DFT results

| formula | space group | system | method | result |
|---|---|---|---|---|
| LiCaGaF6 (lithium calcium gallium fluoride) | P312, #149 | (11-20) surface plane, 10.2 Å thin film | PBEsol+D3(BJ) | electron affinity (EA) 3.13 eV |
| B4PAs2Sb | Pmm2, #25 | neutral P-site vacancy, simulation box of 32 atoms | r²SCAN | mean radial shift ⟨Δr⟩ of the defect's first neighbours (negative if inward) 0.273 Å; greatest distance moved by any host atom 0.289 Å |
| Y4AsSe3 | I4/mmm, #139 | N dopant on a Se site (site 1 of 2), 1 of 12 replaced | GGA-PBEsol | substitution energy 1.04 eV |
| RbRuF6 (rubidium ruthenium fluoride) | R-3m, #166 | (11-20) surface plane, 7.8 Å thin film | HSE | calculated band gap 3.83 eV |